{"compound": "amorphous Ga-Zn oxide (Ga:Zn = 2:1)", "system": "O atom (bonded to 2 Ga and 2 Zn; 2.91 Å from the defect) at interstitial H (charge -1; as a hydroxyl; nearest metals Ga at 2.4 Å, Zn at 2.4 Å, Ga at 2.7 Å, Ga at 2.9 Å and Ga at 2.9 Å)", "method": "DFT-r2SCAN", "remark": "not checked against measurements; a learned potential made the glass; metals trap two of the electrons, and in HSE06 such forms are almost never as stable as charge +1; includes a lasting rearrangement of the glass; without the cell's charged background, about 0.2 eV higher per unit of positive charge; with the core hole its sign may differ", "O 1s binding energy shift in the initial-state approximation, relative to the O mean in the pristine film [eV]": 0.60, "ΔEB(O 1s, initial state) with respect to the same site in the defect-free cell [eV]": 0.27}
{"compound": "SiO2 on Si(110)", "system": "model's only O atom bonded to one H and one Si in the amorphous SiO2 in a stack", "method": "PBEsol on HSE06 geometries", "remark": "atoms' shifts narrowly missed their lab check; one small model of the interface", "initial-state contribution to the O 1s binding-energy shift, measured from the mean line inside amorphous SiO2 [eV]": -0.27}
{"compound": "a-InGaZnO4 cooled at a rate of 3 × 10¹² K/s", "system": "O atom (bonded to 2 In and 1 Zn; 2.97 Å from the defect) at an O vacancy (charge 0; the missing O was bonded to 2 Ga and 1 Zn; nearest metals Ga at 1.4 Å, Zn at 1.4 Å, Ga at 2.1 Å, Zn at 3.5 Å and Zn at 3.6 Å)", "method": "DFT-r2SCAN", "remark": "not checked against measurements; a learned potential made the glass; with the core hole its sign may differ", "O 1s binding energy shift in the initial-state approximation, relative to the O mean in the pristine film [eV]": -0.63, "ΔEB(O 1s, initial state) with respect to the same site in the defect-free cell [eV]": -0.03}
{"compound": "amorphous In-Ga mixed oxide with a molar In-to-Ga ratio of 2:1", "system": "O atom (bonded to 3 In and 1 Ga; 3.05 Å from the defect) at an O vacancy holding one H (charge +1; as H on metal; the missing O was bonded to 2 In and 1 Ga; nearest metals In at 1.9 Å, In at 2.1 Å, Ga at 2.6 Å, Ga at 3.1 Å and Ga at 3.3 Å)", "method": "DFT-r2SCAN", "remark": "not checked against measurements; a learned potential made the glass; without the cell's charged background, about 0.2 eV higher per unit of positive charge; with the core hole its sign may differ", "O 1s binding energy shift in the initial-state approximation, relative to the O mean in the pristine film [eV]": 0.21, "ΔEB(O 1s, initial state) with respect to the same site in the defect-free cell [eV]": -0.07}
{"compound": "amorphous phase of In-Ga-Zn-O with 4:2:3 cation stoichiometry", "system": "O atom (bonded to 1 In and 2 Ga; to 1 In, 2 Ga and 1 Zn without the defect; 3.47 Å from the defect) at interstitial H (charge -1; as H on metal; nearest metals In at 1.8 Å, In at 2.0 Å, Ga at 2.8 Å, Zn at 3.3 Å and Zn at 3.4 Å)", "method": "DFT-r2SCAN", "remark": "not checked against measurements; a learned potential made the glass; usually not the lowest form at this charge; includes a lasting rearrangement of the glass; without the cell's charged background, about 0.2 eV higher per unit of positive charge; with the core hole its sign may differ", "O 1s binding energy shift in the initial-state approximation, relative to the O mean in the pristine film [eV]": -0.06, "ΔEB(O 1s, initial state) with respect to the same site in the defect-free cell [eV]": -0.07}
{"compound": "amorphous In-Ga-Zn oxide (In:Ga:Zn = 5:1:6)", "system": "O atom (bonded to 2 In and 2 Zn; 3.75 Å from the defect) at an O vacancy (charge 0; the missing O was bonded to 1 In, 1 Ga and 2 Zn; nearest metals Ga at 1.5 Å, In at 2.0 Å, Zn at 2.1 Å, Zn at 2.8 Å and Zn at 2.9 Å)", "method": "DFT-r2SCAN", "remark": "not checked against measurements; a learned potential made the glass; with the core hole its sign may differ", "O 1s binding energy shift in the initial-state approximation, relative to the O mean in the pristine film [eV]": -0.20, "ΔEB(O 1s, initial state) with respect to the same site in the defect-free cell [eV]": -0.15}
{"compound": "amorphous In-Zn mixed oxide with a molar In-to-Zn ratio of 1:3", "system": "O atom (bonded to 2 In and 2 Zn; 3.25 Å from the defect) at an O vacancy (charge 0; the missing O was bonded to 2 In and 2 Zn; nearest metals Zn at 1.6 Å, In at 2.0 Å, Zn at 2.2 Å, In at 2.6 Å and Zn at 2.7 Å)", "method": "DFT-r2SCAN", "remark": "not checked against measurements; a learned potential made the glass; it may ionize in a larger cell; with the core hole its sign may differ", "O 1s binding energy shift in the initial-state approximation, relative to the O mean in the pristine film [eV]": -0.38, "ΔEB(O 1s, initial state) with respect to the same site in the defect-free cell [eV]": -0.08}
{"compound": "amorphous phase of In-Ga-Zn-O with 3:1:2 cation stoichiometry", "system": "O atom (bonded to 2 In and 1 Ga; to 1 In, 1 Ga and 1 Zn without the defect; 2.64 Å from the defect) at interstitial H (charge -1; as H on metal; nearest metals Zn at 1.7 Å, In at 1.9 Å, Ga at 2.4 Å, Zn at 3.2 Å and In at 3.3 Å)", "method": "DFT-r2SCAN", "remark": "not checked against measurements; a learned potential made the glass; usually not the lowest form at this charge; without the cell's charged background, about 0.2 eV higher per unit of positive charge; with the core hole its sign may differ", "O 1s binding energy shift in the initial-state approximation, relative to the O mean in the pristine film [eV]": -0.35, "ΔEB(O 1s, initial state) with respect to the same site in the defect-free cell [eV]": -0.01}
{"compound": "amorphous In-Ga-Zn oxide (In:Ga:Zn = 2:1:1)", "system": "O atom (bonded to 3 In and 1 Zn; 3.25 Å from the defect) at interstitial H (charge -1; as a hydroxyl; nearest metals Ga at 2.3 Å, Zn at 2.5 Å, In at 2.7 Å, In at 2.8 Å and Zn at 2.8 Å)", "method": "DFT-r2SCAN", "remark": "not checked against measurements; a learned potential made the glass; it may ionize in a larger cell; metals trap two of the electrons, and in HSE06 such forms are almost never as stable as charge +1; includes a lasting rearrangement of the glass; without the cell's charged background, about 0.2 eV higher per unit of positive charge; with the core hole its sign may differ", "O 1s binding energy shift in the initial-state approximation, relative to the O mean in the pristine film [eV]": 0.01, "ΔEB(O 1s, initial state) with respect to the same site in the defect-free cell [eV]": -0.49}
{"compound": "amorphous In-Zn mixed oxide with a molar In-to-Zn ratio of 1:1", "system": "O atom (bonded to 4 In; 3.33 Å from the defect) at interstitial H (charge +1; as a hydroxyl; nearest metals In at 2.6 Å, Zn at 2.6 Å, In at 2.7 Å, In at 2.9 Å and In at 3.0 Å)", "method": "DFT-r2SCAN", "remark": "not checked against measurements; a learned potential made the glass; includes a lasting rearrangement of the glass; without the cell's charged background, about 0.2 eV higher per unit of positive charge; with the core hole its sign may differ", "O 1s binding energy shift in the initial-state approximation, relative to the O mean in the pristine film [eV]": -0.06, "ΔEB(O 1s, initial state) with respect to the same site in the defect-free cell [eV]": 0.05}
{"compound": "amorphous phase of In-Ga-Zn-O with 1:3:2 cation stoichiometry", "system": "O atom (bonded to 1 Ga and 2 Zn; 3.24 Å from the defect) at interstitial H (charge -1; as a hydroxyl; nearest metals Ga at 2.4 Å, In at 2.7 Å, In at 2.8 Å, Ga at 3.1 Å and Zn at 3.4 Å)", "method": "DFT-r2SCAN", "remark": "not checked against measurements; a learned potential made the glass; metals trap two of the electrons, and in HSE06 such forms are almost never as stable as charge +1; without the cell's charged background, about 0.2 eV higher per unit of positive charge; with the core hole its sign may differ", "O 1s binding energy shift in the initial-state approximation, relative to the O mean in the pristine film [eV]": -0.63, "ΔEB(O 1s, initial state) with respect to the same site in the defect-free cell [eV]": -0.31}
{"compound": "amorphous phase of In-Ga-Zn-O with 10:1:1 cation stoichiometry", "system": "O atom (neighbours Ga at 1.88 Å (which has 4 O), In at 2.14 Å (5 O), In at 2.19 Å (6 O), In at 2.28 Å (5 O); 2.76 Å from the defect) at interstitial H (charge -1; as H on metal; nearest metals In at 1.8 Å, In at 2.1 Å, In at 2.9 Å, In at 2.9 Å and In at 3.2 Å)", "method": "DFT-r2SCAN", "remark": "not checked against measurements; a learned potential made the glass; usually not the lowest form at this charge; without the cell's charged background, about 0.2 eV higher per unit of positive charge; with the core hole its sign may differ", "O 1s binding energy shift in the initial-state approximation, relative to the O mean in the pristine film [eV]": 0.67, "ΔEB(O 1s, initial state) with respect to the same site in the defect-free cell [eV]": 0.43}
{"compound": "amorphous Ga-Zn mixed oxide with a molar Ga-to-Zn ratio of 1:2", "system": "O atom (bonded to 1 Ga and 3 Zn; 2.85 Å from the defect) at an O vacancy holding one H (charge +1; as H on metal; the missing O was bonded to 2 Ga and 1 Zn; nearest metals Ga at 1.8 Å, Zn at 1.9 Å, Zn at 2.5 Å, Ga at 3.2 Å and Zn at 3.6 Å)", "method": "DFT-r2SCAN", "remark": "not checked against measurements; a learned potential made the glass; includes a lasting rearrangement of the glass; without the cell's charged background, about 0.2 eV higher per unit of positive charge; with the core hole its sign may differ", "O 1s binding energy shift in the initial-state approximation, relative to the O mean in the pristine film [eV]": 0.48, "ΔEB(O 1s, initial state) with respect to the same site in the defect-free cell [eV]": -0.01}
{"compound": "amorphous phase of In-Ga-Zn-O with 1:1:4 cation stoichiometry", "system": "O atom (bonded to 1 Ga and 3 Zn; 2.90 Å from the defect) at an O vacancy (charge 0; the missing O was bonded to 1 In and 3 Zn; nearest metals Zn at 1.5 Å, Zn at 1.7 Å, In at 1.9 Å, Zn at 2.5 Å and Zn at 3.6 Å)", "method": "DFT-r2SCAN", "remark": "not checked against measurements; a learned potential made the glass; with the core hole its sign may differ", "O 1s binding energy shift in the initial-state approximation, relative to the O mean in the pristine film [eV]": 0.07, "ΔEB(O 1s, initial state) with respect to the same site in the defect-free cell [eV]": -0.03}
{"compound": "amorphous phase of In-Ga-Zn-O with 1:1:2 cation stoichiometry", "system": "O atom (bonded to 1 In, 1 Ga and 1 Zn; 3.15 Å from the defect) at an O vacancy (charge +2; the missing O was bonded to 2 In and 2 Zn; nearest metals Zn at 1.7 Å, In at 2.6 Å, Ga at 3.0 Å, Zn at 3.1 Å and Zn at 3.2 Å)", "method": "DFT-r2SCAN", "remark": "not checked against measurements; a learned potential made the glass; includes a lasting rearrangement of the glass; without the cell's charged background, about 0.2 eV higher per unit of positive charge; with the core hole its sign may differ", "O 1s binding energy shift in the initial-state approximation, relative to the O mean in the pristine film [eV]": 0.28, "ΔEB(O 1s, initial state) with respect to the same site in the defect-free cell [eV]": 0.68}
{"compound": "amorphous In-Zn mixed oxide with a molar In-to-Zn ratio of 5:1", "system": "O atom (bonded to 3 In and 1 Zn; 3.12 Å from the defect) at an O vacancy (charge 0; the missing O was bonded to 3 In; nearest metals In at 1.9 Å, In at 2.5 Å, In at 2.5 Å, In at 3.1 Å and In at 3.3 Å)", "method": "DFT-r2SCAN", "remark": "not checked against measurements; a learned potential made the glass; it may ionize in a larger cell; with the core hole its sign may differ", "O 1s binding energy shift in the initial-state approximation, relative to the O mean in the pristine film [eV]": -0.21, "ΔEB(O 1s, initial state) with respect to the same site in the defect-free cell [eV]": 0.06}
{"compound": "amorphous In-Zn mixed oxide with a molar In-to-Zn ratio of 1:5", "system": "O atom (bonded to 2 In and 2 Zn; 3.29 Å from the defect) at interstitial H (charge -1; as H on metal; nearest metals Zn at 1.7 Å, Zn at 1.7 Å, In at 2.7 Å, In at 3.0 Å and Zn at 3.0 Å)", "method": "DFT-r2SCAN", "remark": "not checked against measurements; a learned potential made the glass; usually not the lowest form at this charge; without the cell's charged background, about 0.2 eV higher per unit of positive charge; with the core hole its sign may differ", "O 1s binding energy shift in the initial-state approximation, relative to the O mean in the pristine film [eV]": -0.01, "ΔEB(O 1s, initial state) with respect to the same site in the defect-free cell [eV]": 0.22}
{"compound": "amorphous In-Ga-Zn oxide (In:Ga:Zn = 2:1:2)", "system": "O atom (bonded to 1 In and 2 Zn; 3.97 Å from the defect) at an O vacancy holding one H (charge +1; as H on metal; the missing O was bonded to 1 In, 1 Ga and 1 Zn; nearest metals Ga at 1.6 Å, Zn at 2.0 Å, In at 2.4 Å, Zn at 3.5 Å and Zn at 3.7 Å)", "method": "DFT-r2SCAN", "remark": "not checked against measurements; a learned potential made the glass; without the cell's charged background, about 0.2 eV higher per unit of positive charge; with the core hole its sign may differ", "O 1s binding energy shift in the initial-state approximation, relative to the O mean in the pristine film [eV]": -0.47, "ΔEB(O 1s, initial state) with respect to the same site in the defect-free cell [eV]": -0.04}
{"compound": "non-crystalline In2O3", "system": "O atom (bonded to 4 In; 3.27 Å from the defect) at an O vacancy (charge +2; the missing O was bonded to 3 In; nearest metals In at 2.5 Å, In at 2.7 Å, In at 2.8 Å, In at 2.9 Å and In at 3.6 Å)", "method": "DFT-r2SCAN", "remark": "not checked against measurements; a learned potential made the glass; without the cell's charged background, about 0.2 eV higher per unit of positive charge; with the core hole its sign may differ", "O 1s binding energy shift in the initial-state approximation, relative to the O mean in the pristine film [eV]": 0.30, "ΔEB(O 1s, initial state) with respect to the same site in the defect-free cell [eV]": 0.09}
{"compound": "amorphous In-Ga mixed oxide with a molar In-to-Ga ratio of 1:2", "system": "O atom (bonded to 2 In and 1 Ga; 3.90 Å from the defect) at interstitial H (charge -1; as a hydroxyl; nearest metals In at 2.6 Å, In at 2.8 Å, Ga at 2.9 Å, Ga at 3.0 Å and Ga at 3.4 Å)", "method": "DFT-r2SCAN", "remark": "not checked against measurements; a learned potential made the glass; metals trap two of the electrons, and in HSE06 such forms are almost never as stable as charge +1; without the cell's charged background, about 0.2 eV higher per unit of positive charge; with the core hole its sign may differ", "O 1s binding energy shift in the initial-state approximation, relative to the O mean in the pristine film [eV]": 0.01, "ΔEB(O 1s, initial state) with respect to the same site in the defect-free cell [eV]": -0.21}
{"compound": "amorphous phase of In-Ga-Zn-O with 5:1:3 cation stoichiometry", "system": "O atom (bonded to 3 In; 3.94 Å from the defect) at an O vacancy holding one H (charge +1; as H on metal; the missing O was bonded to 3 In and 1 Zn; nearest metals In at 2.0 Å, In at 2.4 Å, In at 2.5 Å, Zn at 2.9 Å and In at 3.4 Å)", "method": "DFT-r2SCAN", "remark": "not checked against measurements; a learned potential made the glass; the structure isn't a minimum in HSE06; without the cell's charged background, about 0.2 eV higher per unit of positive charge; with the core hole its sign may differ", "O 1s binding energy shift in the initial-state approximation, relative to the O mean in the pristine film [eV]": -0.56, "ΔEB(O 1s, initial state) with respect to the same site in the defect-free cell [eV]": -0.01}
{"compound": "amorphous In-Ga oxide (In:Ga = 3:1)", "system": "O atom (bonded to 2 In and 1 Ga; 3.39 Å from the defect) at an O vacancy holding one H (charge -1; as H on metal; the missing O was bonded to 3 In and 1 Ga; nearest metals In at 2.1 Å, Ga at 2.2 Å, In at 2.5 Å, In at 2.7 Å and In at 3.7 Å)", "method": "DFT-r2SCAN", "remark": "not checked against measurements; a learned potential made the glass; it may ionize in a larger cell; metals trap two of the electrons, and in HSE06 such forms are almost never as stable as charge +1; without the cell's charged background, about 0.2 eV higher per unit of positive charge; with the core hole its sign may differ", "O 1s binding energy shift in the initial-state approximation, relative to the O mean in the pristine film [eV]": 0.30, "ΔEB(O 1s, initial state) with respect to the same site in the defect-free cell [eV]": -0.14}
{"compound": "amorphous Ga-Zn oxide (Ga:Zn = 1:5)", "system": "O atom (bonded to 4 Zn; 2.98 Å from the defect) at an O vacancy holding one H (charge +1; as H on metal; the missing O was bonded to 4 Zn; nearest metals Zn at 1.8 Å, Zn at 1.9 Å, Zn at 1.9 Å, Zn at 2.7 Å and Ga at 3.8 Å)", "method": "DFT-r2SCAN", "remark": "not checked against measurements; a learned potential made the glass; without the cell's charged background, about 0.2 eV higher per unit of positive charge; with the core hole its sign may differ", "O 1s binding energy shift in the initial-state approximation, relative to the O mean in the pristine film [eV]": 0.09, "ΔEB(O 1s, initial state) with respect to the same site in the defect-free cell [eV]": 0.13}
{"compound": "amorphous phase of In-Ga-Zn-O with 3:2:1 cation stoichiometry", "system": "O atom (bonded to 1 In and 2 Ga; 2.97 Å from the defect) at interstitial H (charge +1; as a hydroxyl; nearest metals Ga at 2.4 Å, Ga at 2.7 Å, In at 2.8 Å, Ga at 3.1 Å and Ga at 3.4 Å)", "method": "DFT-r2SCAN", "remark": "not checked against measurements; a learned potential made the glass; without the cell's charged background, about 0.2 eV higher per unit of positive charge; with the core hole its sign may differ", "O 1s binding energy shift in the initial-state approximation, relative to the O mean in the pristine film [eV]": 0.98, "ΔEB(O 1s, initial state) with respect to the same site in the defect-free cell [eV]": 0.04}